Simulation summary

Formula  Symmetry  Case  Functional  Calculated energy band gap [eV]
Fe-Rh-Au-Ga compound FeRh4AuGa2  P4/mmm  biaxially strained by +1.5% in the (001) plane  hybrid DFT (HSE06)  0.00